At the r²SCAN level, an ultrathin sheet of tetragonal O2PbZn (No. 99) (1 monolayer) shows a mean electron mass of 0.45 electron masses.

At the GGA-PBEsol level, orthorhombic F4GaNa (No. 63) shows a mean electron mass of 0.54 electron masses.

According to GGA-PBEsol, CaPbZr2O6 (Pmm2) (remark: doubtful) has a mean electron mass of 0.88 electron masses.

At the GGA-PBEsol level, monoclinic AlCoLiNaO4 (No. 8) (remark: doubtful) shows a mean electron mass of 1.73 electron masses.

According to PBE+D3(BJ), orthorhombic SSeSn (No. 31) has a mean electron mass of 0.28 electron masses.

According to DFT-LDA, monoclinic Al2As3Ga2InSb2 (No. 8) has a mean electron mass of 0.04 electron masses.

According to GLLB-SC, monoclinic CdSe3Te3Zn5 (No. 8) has a mean electron mass of 0.12 electron masses.

According to LDA+U, BiNbO4 (I41/amd) has a mean electron mass of 0.47 electron masses.

According to revPBE, monoclinic Ge8S4SeTe3 (No. 8) has a mean electron mass of 0.33 electron masses.

At the DFT-LDA level, an ultrathin sheet of monoclinic GeSeSnTe (No. 6) (1 monolayer) (remark: doubtful) shows a mean electron mass of 1.55 electron masses.

According to r²SCAN+rVV10, an ultrathin sheet of monoclinic HfSSe (No. 12) (2L) has a mean electron mass of 0.51 electron masses.

According to GGA-PBE, tetragonal Br2Cl4CsRbSn (No. 119) has a mean electron mass of 0.54 electron masses.

At the WC level, GaAl3SbAs3 (Pm) (remark: doubtful: the gap is so narrow that the bands may be inverted) shows a mean electron mass of 0.07 electron masses.

At the r²SCAN+D3(BJ) level, 3R-tungsten disulfide shows a mean electron mass of 0.57 electron masses.

According to GGA-PBE, wurtzite-stannite CdGeLi2S4 has a mean electron mass of 0.28 electron masses.

At the GGA-PBE level, Y2Sc3InN6 (Cm) shows a mean electron mass of 0.34 electron masses.

According to rVV10, monoclinic Br4Cl4HfZr (No. 3) (remark: doubtful) has a mean electron mass of 4.07 electron masses.

According to rev-vdW-DF2, a sheet of Bi3SbTe6 (Pm) (2 layers) has a mean electron mass of 0.08 electron masses.

According to DFT-LDA, monoclinic In2N5Sc3 (No. 12) has a mean electron mass of 0.47 electron masses.

At the r²SCAN+D3(BJ) level, an ultrathin sheet of tetragonal BiLuOS2 (No. 129) (1 monolayer) shows a mean electron mass of 0.13 electron masses.

According to r²SCAN, orthorhombic AlB2InP4 (No. 38) has a mean electron mass of 0.51 electron masses.

According to GLLB-SC, monoclinic HgSe2Te2Zn3 (No. 8) has a mean electron mass of 0.07 electron masses.

At the GGA-PBEsol level, monoclinic BNa3Se3 (No. 15) shows a mean electron mass of 1.34 electron masses.

According to r²SCAN+D3(BJ), a sheet of WMoS3Se (Cm) (2 layers) has a mean electron mass of 0.40 electron masses.